At the PBEsol on HSE06 bands level, electrons in Mg2PN3 [Cmc21] shows a drift mobility μ_d at T = 300 K of 170 cm²/Vs, a μ_w (300 K) of 43 cm²/Vs, a carrier diffusion coefficient at 300 K of 4.4 cm²/s, a transport relaxation time τ at 300 K of 39 fs and an acoustic-phonon resistivity share ρ_ac/ρ to the nearest 5% of 35.
At the PBEsol on HSE06 bands + SOC level, electron transport in ordered Hf0.5Zr0.5O2 [Cmmm] (remark: The power factor isn't converged with the carriers' mesh of wavevectors) shows a μ_drift (∥ a, 300 K) of 57 cm²/Vs, a 300 K charge-carrier drift mobility parallel to the b-axis of 4.2 cm²/Vs and a carrier drift mobility in the c direction at 300 K of 48 cm²/Vs.
According to PBEsol on HSE06 bands + SOC, positive charge carriers (holes) in zinc oxide (ZnO) has a drift mobility μ_d at T = 300 K of 19 cm²/Vs, a μ_w (300 K) of 71 cm²/Vs, a carrier diffusion coefficient at 300 K of 0.49 cm²/s, a transport relaxation time τ at 300 K of 22 fs, an acoustic-phonon resistivity share ρ_ac/ρ to the nearest 5% of 25 and a calculated maximum power factor S²σ at T = 300 K of 14 μW/(cm K²).
According to PBEsol on HSE06 bands + SOC, holes in tetragonal PbTiO3 [P4mm] has a μ_drift (∥ a, 300 K) of 87 cm²/Vs and a carrier drift mobility in the c direction at 300 K of 36 cm²/Vs.